Q: What does EAM (force field) give for Al₃CuNiPt₃ in I4mm, No. 107 ((100) in-plane biaxial strain of -2%)?
A: The energy difference ΔE with respect to the unstrained lattice is 9.025 meV per atom and the mean in-plane normal stress in the tension-positive convention is -5.063 GPa.

Q: What does PBEsol give for O₄Rb₄Si in P1̄, No. 2 (uniaxial ε_[100] = -3%, ε⊥ = 0)?
A: The energy difference ΔE with respect to the unstrained lattice is 3.964 meV per atom and the stress along the uniaxial loading direction (positive for tension) is -2.011 GPa.

Q: What does PET-MAD-S 1.6+D3(BJ) (machine-learned potential) give for AuCl3 in P21/c (+1.5% biaxial strain in the (001) plane)?
A: The energy difference ΔE with respect to the unstrained lattice is 0.553 meV per atom and the mean in-plane normal stress in the tension-positive convention is 0.225 GPa.

Q: What does MEAM (force field) give for CoMn₅ in P6̄2m, No. 189 (shear strain of +1.5% between the [0001] and [112̄0] directions)?
A: The energy difference ΔE with respect to the unstrained lattice is 0.269 meV per atom and the shear stress σs is 0.481 GPa.

Task: estimate the EAM (force field) result for CsCl-type AlPd (uniaxial strain ε = +1% along [111]).
Answer: energy difference ΔE with respect to the unstrained lattice 0.538 meV per atom and stress along the uniaxial loading direction (positive for tension) 1.077 GPa

Q: What does PET-OMAD-S (machine-learned potential) give for AsC₂Ti₃ in P6₃/mmc, No. 194 ((101̄0) in-plane biaxial strain of -1%)?
A: The energy difference ΔE with respect to the unstrained lattice is 2.550 meV per atom and the mean in-plane normal stress in the tension-positive convention is -3.500 GPa.

Task: estimate the PET-OMat-S (machine-learned potential) result for Pd7PbP2 in I4/mmm (-1.2% biaxial strain in the (001) plane).
Answer: energy difference ΔE with respect to the unstrained lattice 3.264 meV per atom and mean in-plane normal stress in the tension-positive convention -2.712 GPa

Task: estimate the r2SCAN result for Cs₂I₆Nb in Fm3̄m, No. 225 (+2.4% biaxial strain parallel to (110), zero out-of-plane strain).
Answer: energy difference ΔE with respect to the unstrained lattice 3.488 meV per atom and mean in-plane normal stress in the tension-positive convention 0.506 GPa

Task: estimate the PET-OMat-S (machine-learned potential) result for B₈MnV₅ in C2, No. 5 ((100) in-plane biaxial strain of -0.5%).
Answer: energy difference ΔE with respect to the unstrained lattice 0.952 meV per atom and mean in-plane normal stress in the tension-positive convention -3.526 GPa

Q: What does r2SCAN give for CdHgTe₄Zn₂ in Cm, No. 8 ((001) in-plane biaxial strain of -1%)?
A: The energy difference ΔE with respect to the unstrained lattice is 1.429 meV per atom and the mean in-plane normal stress in the tension-positive convention is -0.666 GPa.

Task: estimate the PET-OMAD-S (machine-learned potential) result for AlIrLu in P6̄2m, No. 189 ((0001) in-plane biaxial strain of -2.4%).
Answer: energy difference ΔE with respect to the unstrained lattice 7.985 meV per atom and mean in-plane normal stress in the tension-positive convention -3.648 GPa

Task: estimate the MACE-MPA-0 (machine-learned potential) result for Pb2SeS in P4/mmm (+0.75% biaxial strain in the (001) plane).
Answer: energy difference ΔE with respect to the unstrained lattice 1.107 meV per atom and mean in-plane normal stress in the tension-positive convention 0.806 GPa

Q: What does rVV10 give for C₇H₅NO₅ in P1̄, No. 2 (+1.5% biaxial strain parallel to (001), zero out-of-plane strain)?
A: The energy difference ΔE with respect to the unstrained lattice is 0.579 meV per atom and the mean in-plane normal stress in the tension-positive convention is 0.616 GPa.

Q: What does PET-OMAD-S (machine-learned potential) give for LiNbO₂ in P6₃/mmc, No. 194 (uniaxial ε_[11̄00] = +3%, ε⊥ = 0)?
A: The energy difference ΔE with respect to the unstrained lattice is 10.94 meV per atom and the stress along the uniaxial loading direction (positive for tension) is 11.81 GPa.

Task: estimate the MACE-MPA-0 (machine-learned potential) result for Ir3CuAl6 in P3m1 (+1% biaxial strain in the (0001) plane).
Answer: energy difference ΔE with respect to the unstrained lattice 2.988 meV per atom and mean in-plane normal stress in the tension-positive convention 3.020 GPa

Task: estimate the PET-OMat-S (machine-learned potential) result for HfO₄Ti in P4̄2₁m, No. 113 ((001) in-plane biaxial strain of +1%).
Answer: energy difference ΔE with respect to the unstrained lattice 2.391 meV per atom and mean in-plane normal stress in the tension-positive convention 3.231 GPa

Q: What does PBEsol give for brownmillerite In₂O₅Sr₂ in Ima2, No. 46 (uniaxial ε_[010] = -1.5%, ε⊥ = 0)?
A: The energy difference ΔE with respect to the unstrained lattice is 2.293 meV per atom and the stress along the uniaxial loading direction (positive for tension) is -2.800 GPa.

Q: What does EAM (force field) give for AlCo₄Ti₅ in P4/mmm, No. 123 ((110) in-plane biaxial strain of -3%) (remark: doubtful: it relaxed to a cell whose proportions differ from the given one's by over 8%)?
A: The energy difference ΔE with respect to the unstrained lattice is 15.73 meV per atom and the mean in-plane normal stress in the tension-positive convention is -6.044 GPa.

Task: estimate the PET-OMat-S (machine-learned potential) result for Cr₈Ir in I4/mmm, No. 139 (uniaxial strain ε = +3% along [001]).
Answer: energy difference ΔE with respect to the unstrained lattice 10.09 meV per atom and stress along the uniaxial loading direction (positive for tension) 8.618 GPa

Q: What does PBEsol give for Mg₂O₇V₂ in P1̄, No. 2 (uniaxial strain ε = +0.5% along [010])?
A: The energy difference ΔE with respect to the unstrained lattice is 0.101 meV per atom and the stress along the uniaxial loading direction (positive for tension) is 0.535 GPa.

Q: What does PET-OMat-S (machine-learned potential) give for AgAuPt₆ in P4/mmm, No. 123 ((001) in-plane biaxial strain of +3%)?
A: The energy difference ΔE with respect to the unstrained lattice is 9.999 meV per atom and the mean in-plane normal stress in the tension-positive convention is 2.937 GPa.

Q: What does PBEsol give for HfO2 in P42/nmc (+1.6% uniaxial strain along [110], other dimensions held) (remark: doubtful: two programs disagree under PBEsol)?
A: The energy difference ΔE with respect to the unstrained lattice is 4.050 meV per atom.

Q: What does PBEsol give for A15 AlMo₃ ((111) in-plane biaxial strain of +1.5%)?
A: The energy difference ΔE with respect to the unstrained lattice is 8.054 meV per atom and the mean in-plane normal stress in the tension-positive convention is 5.816 GPa.

Q: What does r2SCAN give for Ga2CrTeO8 in Cmmm (+1.2% biaxial strain in the (001) plane) (remark: doubtful: two programs disagree under PBEsol)?
A: The energy difference ΔE with respect to the unstrained lattice is 3.314 meV per atom.